Simulation summary

| Formula | Symmetry | Case | Theory | Remark | Shortest Ta–C interatomic distance [Å] | Bond-stretching force constant k between Ta and its nearest C neighbor [eV/Å²] | Distance from Ta to each of its 2nd to 3rd closest C neighbors [Å] | Bond-stretching force constant between tantalum and each of its 2nd to 3rd closest carbon atoms [eV/Å²] | Shortest Ta–Si interatomic distance [Å] | Bond-stretching force constant k between Ta and its nearest Si neighbor [eV/Å²] |
|---|---|---|---|---|---|---|---|---|---|---|
| 4H-SiC | P63mc | Ta interstitial (Ta_{i}), 4H polytype, charge +3 | GGA-PBEsol | from a small supercell, whose images affect the defect strongly | 1.93 | 21.2 | 2.18 | 10.8 | 2.29 | 16.2 |